crystal  system  theory  remark  E_ads of the molecule (negative = bound) [eV]
amorphous SiO₂ with 4.1 OH/nm²  triethylaluminium adsorbed on a full inhibitor layer of (dimethylamino)trimethylsilane (bound by SiMe3(NMe2) + H* → SiC3H9* + C2H7N; 2.8 per nm²), less one molecule per cell,, surface cell area 1.45 nm²  rev-vdW-DF2//r2SCAN+rVV10  not checked against measurements; one patch of a glass that a learned potential made; the slab has a lower form  -0.89
bare W(110)  HfI4 adsorbed on a full inhibitor layer of butanal (bound by butanal → C4H7O* + ½ H2; 4.0 per nm²), less one molecule per cell,, 1.48 nm² cell  rev-vdW-DF2//r2SCAN+rVV10  not checked against measurements  -1.59